PbTe3 (P4/mmm), compare: mixture by RPBE → RPBE equilibrium volume 35.33 Å³/atom, energy of formation E_f at the RPBE level -0.131 eV/atom
PrPdZn (P-62m), compare: structure by RPBE (remark: 4f levels left out) → RPBE equilibrium volume 22.42 Å³/atom, energy of formation E_f at the RPBE level -0.666 eV/atom